DFT (r2SCAN) run on PbSnSe2 in R-3m finished: lattice constant a = 4.312 Å, lattice constant c = 42.30 Å
GW (G0W0@HSE06) run on HfSn3O8 in Cm, neutral O interstitial, 36-atom cell finished: calculated widest gap near the Fermi level = 4.853 eV, calculated gap between filled and empty levels = 4.853 eV
DFT (PBEsol) run on Ti3Co4Ni2Al3 in P4mm, neutral Co_Ni (13-fold site), 48-site supercell, all Δμ = 0 relative to the elemental phases finished: formation energy = -0.11 eV
r2SCAN+D3(BJ) run on ordered InGaS1.5Se1.5 in Cm, neutral V_In (5-fold site), supercell size: 30 atoms finished: mean outward shift of the defect site's first shell of neighbours = -0.426 Å, largest shift of a host atom = 2.401 Å
DFT (r2SCAN) run on PdNiF6 (11-20) surface in R-3, 9.8 Å thick film finished: surface energy = 0.84 J/m²
optB88-vdW run on ordered Na0.8Li0.2I (100) surface in Immm, 8.9 Å thick film finished: ionization energy = 5.57 eV
DFT (LDA) run on ZrVS2Se2 in P2/m finished: density of states within about 0.2 eV of the Fermi level = 0.648 states/eV per atom, spin polarisation near the Fermi level = 70.34 %, largest spin moment on one atom = 0.883 μB
hybrid DFT (HSE06) run on HfCrAs in P-62m finished: volume = 15.3 Å³ per atom
DFT (r2SCAN) run on TiW2 (100) surface in I4/mmm, 11.0 Å thick film finished: calculated band gap = 0.00 eV
PET-OMAD-S (machine-learned potential) run on ordered Hf0.5Ti0.5Ga2Al3 in I-42m (remark: doubtful: the cell and its end members may not have kept one structure) finished: energy of mixing from HfGa2Al3 and TiGa2Al3 in the P-4m2 structure = 5.945 meV/atom
DFT (r2SCAN) run on RbSb in P21/c, (010) surface, 7.2 Å film finished: electron affinity = 2.57 eV
TM run on RbNaTlBi, (11-20) film, about 11 Å thick (on the ordered crystal's own axes), with In for the outermost Na finished: electron affinity = 3.07 eV